DFT results

AgInTe2 in I-42d, (110) surface, 4.6 Å film by DFT (r2SCAN) => calculated Eg 1.82 eV; vs experiment: bulk AgInTe2 (chalcopyrite, I-42d): band gap 0.95 eV (thermal gap at 0 K)
ordered SiTe1.5S0.5 in #5 by SevenNet-l3i5 (machine-learned potential) => arithmetic mean of the Voigt and Reuss shear moduli 9.88 GPa, Hill-averaged Young's modulus 24.30 GPa, maximum zone-centre phonon frequency ω_max of the modelled cell 448.4 cm-1, ΔE_mix vs. I-42d SiS2 and I-42d SiTe2 26.07 meV/atom, ν_VRH 0.230, longitudinal wave velocity of the polycrystalline aggregate 2.661 km/s
Nb2Hf in #164, Mn dopant on a Hf site, doped with 8.33% manganese by DFT (r2SCAN) => density of states within about 0.4 eV of the Fermi energy 1.298 states/eV per atom
Ni3CoSi4 in #6, Pt dopant on a Ni site (site 1 of 3), sublattice concentration 1/12 by rev-vdW-DF2 => density of states within about 0.4 eV of the Fermi energy 0.285 states/eV per atom
CuZnNi2 (110) surface in #225, thickness t = 8.0 Å by DFT-PBEsol => surface energy γ 1.93 J m⁻²
NbK3Se4 in #161 by DFT-PBE => conduction-band effective mass 1.03 m_e
Hf4C3N in #221 by DFT (LDA) => arithmetic mean of the Voigt and Reuss shear moduli 213.6 GPa, Hill-averaged Young's modulus 510.5 GPa, ΔE_mix vs. Fm-3m HfN and Fm-3m HfC -47.67 meV/atom, ν_VRH 0.195, longitudinal wave velocity of the polycrystalline aggregate 6.473 km/s, aggregate shear-wave velocity VS 3.983 km/s
CrB4 in Immm, (110) surface, 4.9 Å film by DFT (LDA) => density of states within about 0.2 eV of the Fermi energy 0.511 states/eV per atom
ordered AlAs0.5P0.5 in #115, neutral O interstitial, vs. pure elements, 32 atoms/cell by MACE-MPA-0 (machine-learned potential) (remark: doubtful) => formation enthalpy -2.19 eV
AlNbHfC in #164, N dopant on a C site (next to 6 Hf), sublattice concentration 1/8 by r2SCAN+SOC (remark: doubtful: it includes the strain energy of another functional's geometry) => energy of substitution -1.86 eV
NbCoTe2, Ni substituting for Co in a sheet, 1 in 8 by PET-OMat-S (machine-learned potential) => energy of substitution -0.33 eV
L12 Ir3Zr (111) surface, thickness t = 13.8 Å by DFT-PBE => density of states within about 0.2 eV of the Fermi energy 0.962 states/eV per atom